Simulation summary

Q: What does GW (G₀W₀@HSE06) give for monoclinic lanthanum tantalate (LaTaO4) [C2/c]?
A: The calculated band gap is 6.20 eV.

Q: What does HISS give for SrMg2Sn2 [I4/mmm]?
A: The calculated band gap is 0.00 eV.

Task: estimate the WC result for SnSi2 [I-4m2] (-1% biaxial strain in the (001) plane).
Answer: calculated smallest direct gap 0.271 eV

Task: estimate the PBEsol result for tetragonal Au1 Nb1 Ti1 [P4/nmm] (+2.4% uniaxial strain parallel to [100]).
Answer: density of states within about 0.2 eV of the Fermi level 0.913 states/eV per atom, energy relative to the unstrained cell 3.655 meV/atom and uniaxial stress, positive in tension 3.108 GPa